Calculated properties

Q: What does sX-LDA give for tetragonal ZrLaSi (P4/nmm, No. 129)?
A: The DOS within ~0.2 eV of EF is 1.097 states/eV per atom.

Q: What does TASK give for HfNbMnCo (F-43m)?
A: The DOS within ~0.2 eV of EF is 0.778 states/eV per atom, the mean Fermi velocity ⟨vF⟩ is 3.775 10⁵ m/s, the near-EF spin polarization is -14.57 % and the largest on-site spin moment is 3.005 μ_B.

Q: What does HSE06 give for a substitutional Se impurity at the As site (Se(As)) (site 2 of 3) in monoclinic Al₃In₄P₄As₃ (Cm, No. 8) (1 in 9) (remark: doubtful: it includes the strain energy of another functional's geometry)?
A: The substitution energy is 0.59 eV.

Task: estimate the HSE06 result for triclinic niobium dioxide(010) (P1̄, No. 2) (8.6 Å film) (remark: doubtful).
Answer: electron affinity (EA) 4.44 eV

Q: What does r²SCAN+rVV10 give for the (110) surface of tetrataenite (FeNi) (7.0 Å film)?
A: The calculated energy band gap is 0.00 eV.

Task: estimate the PBEsol result for the (010) surface of Ti2Ni (Cmcm) (8.6 Å film).
Answer: WF 3.64 eV

Q: What does BEEF-vdW give for the (100) surface of LaZr2Ir2 (I4/mmm) (9.0 Å film)?
A: The WF is 3.74 eV.

Q: What does optB88-vdW give for tetragonal Pt₅V₄Ti (P4/mmm, No. 123)?
A: The DOS within ~0.2 eV of EF is 0.778 states/eV per atom.

Q: What does HSE06 give for a neutral vacancy on the Sc sublattice (V(Sc)) (14-fold site) in orthorhombic Sc₅Si₂As (Fmmm, No. 69) (32-atom cell)?
A: The DOS within ~0.4 eV of EF is 0.683 states/eV per atom.

Task: estimate the r2SCAN result for tetragonal Zr₄Mg₅(100) (I4/mmm, No. 139) (9.8 Å film) (remark: doubtful).
Answer: DOS within ~0.2 eV of EF 0.660 states/eV per atom

Task: estimate the PET-OMat-S (machine-learned potential) result for VFe2SnPb2 (Amm2).
Answer: B0 68 GPa

Q: What does mBEEF give for tetragonal MnCaSb₂(100) (P4/nmm, No. 129) (4.3 Å film) (remark: not the ground state; doubtful: it includes the strain energy of another functional's geometry)?
A: The specific surface energy is 0.53 J m⁻².

Task: estimate the optPBE-vdW result for the neutral H interstitial (Hᵢ) in cubic In₂Sc₆N (Fm3̄m, No. 225) (36-atom cell, from the pure elements) (remark: doubtful: it includes the strain energy of another functional's geometry).
Answer: E_form -0.70 eV

Task: estimate the PBEsol result for orthorhombic Ir₂Ti(010) (Cmmm, No. 65) (17.7 Å film).
Answer: calculated energy band gap 0.00 eV

Task: estimate the rev-vdW-DF2 result for a neutral vacancy on the Mo sublattice (V(Mo)) (site 3 of 3) in trigonal Mo₃ZrS₆Te₂ (P3m1, No. 156) (36-atom cell).
Answer: DOS within ~0.4 eV of EF 0.391 states/eV per atom

Q: What does PET-MAD-S 1.6 (machine-learned potential) give for monoclinic Sn₂Au₉Ca₃ (C2/m, No. 12) (remark: doubtful: it relaxed to a cell whose proportions differ from the given one's by over 8%; without LO-TO splitting)?
A: The top zone-centre optical mode is 176 1/cm.

Q: What does vdW-DF2 give for a neutral vacancy on the N sublattice (V(N)) (site 2 of 4) in triclinic Zr₅Hf₃N₈ (P1̄, No. 2) (32-atom cell)?
A: The DOS within ~0.4 eV of EF is 0.335 states/eV per atom.

Q: What does r2SCAN give for a neutral Pt-on-Au antisite in Sr2Pt3AuSi4 (P-4m2) (40-atom cell)?
A: The mean outward relaxation of the nearest neighbours around the defect is -0.069 Å and the displacement d_max of the most displaced host atom is 0.084 Å.

Task: estimate the PBEsol result for a substitutional Ag impurity at the Cu site (Ag(Cu)) (4-fold site) in orthorhombic GaCu₃Y₂Ge₄ (C222, No. 21) (1 in 9).
Answer: substitution energy 0.28 eV

Q: What does r²SCAN+D3(BJ) give for a substitutional Ce impurity at the Nb site (Ce(Nb)) in 2H-niobium disulfide (P6₃/mmc, No. 194) (5.56% Ce) (remark: doubtful: the cells may differ in a second way, such as a distortion that only some of them made, so their differences needn't come from the stated change)?
A: The DOS within ~0.4 eV of EF is 0.611 states/eV per atom.

Task: estimate the PBEsol result for a sheet of HfSSe (remark: doubtful: the result may have an error that comes from the set-up or the analysis).
Answer: me* 0.36 m_0

Task: estimate the r²SCAN+SOC result for a neutral vacancy on the Ba sublattice (V(Ba)) in tetragonal Al₇ZnBa₂ (P4̄m2, No. 115) (40-atom cell, from the pure elements) (remark: doubtful: it includes the strain energy of another functional's geometry).
Answer: E_form 3.56 eV

Q: What does PBEsol+DMFT give for a substitutional vanadium impurity at the Co site in cubic Laves phase Co₂Ta (1 in 16)?
A: The highest long-lived on-site d-electron moment in the paramagnetic (PM) phase is 0.290 μ_B and the largest instantaneous d-electron local moment is 1.839 μ_B.

Task: estimate the LDA result for Te substituting for P in Cs2PSe5 (P-1) (1 in 4).
Answer: total spin moment per cell 1 μ_B and largest on-site spin moment 0.335 μ_B